When Zn2SnO4 (P4122) containing 7.7×10²⁰ cm⁻³ substitutional Hf on Zn sites (3.12% site fraction) (periodic array of neutral dopants, site beside 6 O, at the undoped r2SCAN lattice, no spin-orbit coupling) is calculated with r2SCAN (remark: not checked against measurements), the band velocity relative to the undoped band's (corrected for the array's band folding, at the Fermi surface) is 0.99, the spectral weight kept by the unfolded band (at the Fermi surface) is 99 %, the share of the band on Hf (at the Fermi surface) is 0.5 % and the share of the band on the replaced atom before doping (at the Fermi surface) is 0.5 %. When wurtzite CdSe, space group P6₃mc (No. 186), doped with Br at 2.78% of the Se sites (4.9×10^20 cm^-3) (periodic array of neutral dopants, at the undoped r2SCAN+rVV10 lattice, no spin-orbit coupling) is calculated with HSE06 on r2SCAN geometries (remark: not checked against measurements), the band velocity relative to the undoped band's (corrected for the array's band folding, at the Fermi surface) is 1, the spectral weight kept by the unfolded band (at the Fermi surface) is 98 %, the share of the band on Br (at the Fermi surface) is 1.3 % and the share of the band on the replaced atom before doping (at the Fermi surface) is 1.5 %. We ran r2SCAN on Be-doped Si3Ge (P-4m2, 2.08% of Si sites substituted, 7.5×10²⁰ cm⁻³) (ordered alloy, periodic array of neutral dopants, site beside 2 Si and 2 Ge, at the undoped r2SCAN lattice, site symmetry mm2, no spin-orbit coupling) (remark: not checked against measurements; another form is close in energy, and other methods may prefer it) and found that its band velocity relative to the undoped band's (corrected for the array's band folding, at the Fermi surface) is 0.96, its spectral weight kept by the unfolded band (at the Fermi surface) is 83 %, its share of the band on Be (at the Fermi surface) is 5.1 % and its share of the band on the replaced atom before doping (at the Fermi surface) is 1.4 %. When Si3Ge (P-4m2) with Sn on 0.521% of the Si sites (1.9×10²⁰ cm⁻³) (ordered alloy, periodic array of neutral dopants, site beside 2 Si and 2 Ge, at the undoped r2SCAN lattice, site symmetry mm2, no spin-orbit coupling) is calculated with TASK on r2SCAN geometries (remark: not checked against measurements; another form is close in energy, and other methods may prefer it), the band velocity relative to the undoped band's (corrected for the array's band folding, conduction band, at the level that one electron per dopant would reach) is 1, the spectral weight kept by the unfolded band (conduction band, at the level that one electron per dopant would reach) is 100 %, the share of the band on Sn (conduction band, at the level that one electron per dopant would reach) is 0.5 % and the share of the band on the replaced atom before doping (conduction band, at the level that one electron per dopant would reach) is 0.4 %. We ran LAK on r2SCAN geometries on Hg-doped GaAs (F-43m, 6.25% of Ga sites substituted, 1.4×10²¹ cm⁻³) (periodic array of neutral dopants, at the undoped r2SCAN lattice, no spin-orbit coupling) (remark: not checked against measurements; the mass is rough, as the band is strongly mixed) and found that its band velocity relative to the undoped band's (corrected for the array's band folding, at the Fermi surface) is 0.96. When heavily germanium-doped ZnO (P63mc, 6.25% of the zinc replaced, 2.6×10²¹ dopant atoms/cm³) (periodic array of neutral dopants, at the undoped r2SCAN lattice, site symmetry m, no spin-orbit coupling) is calculated with r2SCAN (remark: not checked against measurements), the band velocity relative to the undoped band's (corrected for the array's band folding, conduction band, at the level that one electron per dopant would reach) is 0.87, the spectral weight kept by the unfolded band (conduction band, at the level that one electron per dopant would reach) is 67 %, the share of the band on Ge (conduction band, at the level that one electron per dopant would reach) is 5.8 % and the share of the band on the replaced atom before doping (conduction band, at the level that one electron per dopant would reach) is 2.6 %. We ran TASK on r2SCAN geometries on arsenic-doped ZnTe (F-43m) with a dopant concentration of 2.8×10²⁰ atoms/cm³ (1.56% of the tellurium replaced) (periodic array of neutral dopants, at the undoped r2SCAN+rVV10 lattice, no spin-orbit coupling) (remark: not checked against measurements) and found that its band velocity relative to the undoped band's (corrected for the array's band folding, at the Fermi surface) is 0.95, its spectral weight kept by the unfolded band (at the Fermi surface) is 91 %, its share of the band on As (at the Fermi surface) is 4.0 % and its share of the band on the replaced atom before doping (at the Fermi surface) is 1.3 %. We ran r2SCAN on r2SCAN+rVV10 geometries on C-doped 2H-WS2 (P63/mmc) with 2.08% of S sites substituted (7.7×10²⁰ cm⁻³) (bulk layered crystal, periodic array of neutral dopants, at the undoped r2SCAN+rVV10 lattice, no spin-orbit coupling) (remark: not checked against measurements) and found that its band velocity relative to the undoped band's (corrected for the array's band folding, valence band, at the level that one hole per dopant would reach) is 0.72, its spectral weight kept by the unfolded band (valence band, at the level that one hole per dopant would reach) is 77 %, its share of the band on C (valence band, at the level that one hole per dopant would reach) is 2.5 % and its share of the band on the replaced atom before doping (valence band, at the level that one hole per dopant would reach) is 0.7 %. We ran LAK on r2SCAN geometries on manganese-doped InAs (F-43m) with a dopant concentration of 5.6×10²⁰ atoms/cm³ (3.12% of the indium replaced) (periodic array of neutral dopants, at the undoped r2SCAN+rVV10 lattice, no spin-orbit coupling) (remark: not checked against measurements) and found that its band velocity relative to the undoped band's (corrected for the array's band folding, at the Fermi surface) is 0.95, its spectral weight kept by the unfolded band (at the Fermi surface) is 83 %, its share of the band on Mn (at the Fermi surface) is 7.8 % and its share of the band on the replaced atom before doping (at the Fermi surface) is 0.8 %. When N-doped ZnSe (F-43m, 6.25% of Se sites substituted, 1.4×10²¹ cm⁻³) (periodic array of neutral dopants, at the undoped r2SCAN lattice, no spin-orbit coupling) is calculated with r2SCAN (remark: not checked against measurements), the band velocity relative to the undoped band's (corrected for the array's band folding, at the Fermi surface) is 0.93, the spectral weight kept by the unfolded band (at the Fermi surface) is 93 %, the share of the band on N (at the Fermi surface) is 5.1 % and the share of the band on the replaced atom before doping (at the Fermi surface) is 4.8 %. When InGaZnO4 (R3m) with Re on 11.1% of the Ga sites (1.4×10²¹ cm⁻³) (crystal with Ga and Zn in separate layers, periodic array of neutral dopants, at the undoped r2SCAN lattice, site symmetry m, no spin-orbit coupling) is calculated with r2SCAN (remark: not checked against measurements; another form is close in energy, and other methods may prefer it), the band velocity relative to the undoped band's (corrected for the array's band folding, conduction band, at the level that one electron per dopant would reach) is 0.95, the spectral weight kept by the unfolded band (conduction band, at the level that one electron per dopant would reach) is 93 %, the share of the band on Re (conduction band, at the level that one electron per dopant would reach) is 4.1 % and the share of the band on the replaced atom before doping (conduction band, at the level that one electron per dopant would reach) is 1.8 %. We ran TASK on r2SCAN geometries on In2O3 (Ia-3) with As on 3.12% of the In sites (9.5×10²⁰ cm⁻³) (periodic array of neutral dopants, site beside 6 O, at the undoped r2SCAN lattice, site symmetry 1, no spin-orbit coupling) (remark: not checked against measurements; another form is close in energy, and other methods may prefer it) and found that its band velocity relative to the undoped band's (corrected for the array's band folding, conduction band, at the level that one electron per dopant would reach) is 0.95, its spectral weight kept by the unfolded band (conduction band, at the level that one electron per dopant would reach) is 89 %, its share of the band on As (conduction band, at the level that one electron per dopant would reach) is 1.4 % and its share of the band on the replaced atom before doping (conduction band, at the level that one electron per dopant would reach) is 1.7 %.